First-principles data

| Formula | System | Functional | Remark | Impurity segregation energy at the most favourable site with respect to a substitutional lattice site in bulk WSi2 (negative = exothermic) [eV] |
|---|---|---|---|---|
| Al substitutional for Si at the C11b WSi2 (211) twin boundary | one solute atom per 0.85 nm² | r2SCAN | not checked against measurements | -0.64 |